Computed values

HSE06 run on baddeleyite (zirconium(IV) oxide), Mg–Mg defect pair (Mg_Zr–Mg_Zr) (remark: the host may rearrange around Mg_Zr–Mg_Zr(0)) finished: magnetic moment (q = 0) = 0 Bohr magnetons